Simulation summary

According to HSE06, Sr4ZnCdP2As2 (Pm, #6) has a mean distance from Zn to its 3 nearest neighbours of 2.474 Å and a mean distance from Cd to its 3 nearest neighbours of 2.602 Å. At the PBEsol level, Sr6Ir3Zn2Cd (Cm, #8) shows a mean distance from Zn to its 3 nearest neighbours of 2.492 Å and a mean distance from Cd to its 3 nearest neighbours of 2.656 Å.